First-principles data

Compound & Space group & Case & Functional & Remark & Result \\
\hline
AuGaS2 & Cc & Sn substituting for Ga, 1 in 8 & r2SCAN+D3(BJ)-ATM & - & net μ$_{spin}$ per cell 1 Bohr magnetons; largest single-site spin moment (m$_{max}$) 0.175 Bohr magnetons \\
AgNiSO4F & P-1 & neutral F vacancy, 32-atom cell & AM05 & doubtful & net μ$_{spin}$ per cell 0.403 Bohr magnetons; largest single-site spin moment (m$_{max}$) 1.583 Bohr magnetons \\
MnSnF$_{6}$ & P-1 & Fe at the Mn position, 1 out of 4 & PBEsol & - & net μ$_{spin}$ per cell 0.926 Bohr magnetons; largest single-site spin moment (m$_{max}$) 4.280 Bohr magnetons \\
Cd$_{2}$SeTe & Pmc2$_{1}$ & Sb at the Se position, 1 out of 8 & r2SCAN & - & net μ$_{spin}$ per cell 1 Bohr magnetons; largest single-site spin moment (m$_{max}$) 0.291 Bohr magnetons \\
SiGe & P6$_{3}$mc & neutral vacant Ge site (site 1 of 3), supercell of 36 atoms & LDA & doubtful & net μ$_{spin}$ per cell 0.482 Bohr magnetons; largest single-site spin moment (m$_{max}$) 0.079 Bohr magnetons \\
rhombohedral LaGaO3 & R-3c & neutral Ga vacancy, 30-atom cell & PBEsol & - & net μ$_{spin}$ per cell 3 Bohr magnetons; largest single-site spin moment (m$_{max}$) 0.318 Bohr magnetons \\
Cs$_{2}$NaAlF$_{6}$ & Fm-3m & neutral vacant F site, supercell of 40 atoms & r2SCAN & - & net μ$_{spin}$ per cell 1 Bohr magnetons; largest single-site spin moment (m$_{max}$) 0.056 Bohr magnetons \\
6H-Ba$_{4}$Ta$_{2}$O$_{9}$ & P6$_{3}$/m & Bi at the Ba position (site 3 of 3), 1 out of 8 & PBEsol+SOC & doubtful: the moment doesn't fit the electron count, so bands are partly filled on this k-mesh & net μ$_{spin}$ per cell 0.791 Bohr magnetons; largest single-site spin moment (m$_{max}$) 0.300 Bohr magnetons; largest magnitude of the atomic orbital moment μ$_{L}$ 0.034 Bohr magnetons \\
CaMo$_{2}$O$_{4}$ & Imma & Cr at the Mo position, 1 out of 8 & r2SCAN+rVV10 & - & net μ$_{spin}$ per cell 0.000 Bohr magnetons; largest single-site spin moment (m$_{max}$) 2.520 Bohr magnetons \\
low-cristobalite beryllium fluoride & - & neutral interstitial F, supercell of 48 atoms & r2SCAN+D3(BJ) & - & net μ$_{spin}$ per cell 1 Bohr magnetons; largest single-site spin moment (m$_{max}$) 0.370 Bohr magnetons \\
Ba$_{2}$ZnO$_{2}$Cl$_{2}$ & C2/m & Sb at the Zn position, 1 out of 6 & r2SCAN & - & net μ$_{spin}$ per cell 1 Bohr magnetons; largest single-site spin moment (m$_{max}$) 0.125 Bohr magnetons \\
Mg$_{2}$Cd$_{3}$S$_{5}$ & Imm2 & neutral vacant Cd site (site 1 of 2), supercell of 30 atoms & r2SCAN+D3(BJ) & doubtful: the moment doesn't fit the electron count, so bands are partly filled on this k-mesh & net μ$_{spin}$ per cell 1.667 Bohr magnetons; largest single-site spin moment (m$_{max}$) 0.289 Bohr magnetons \\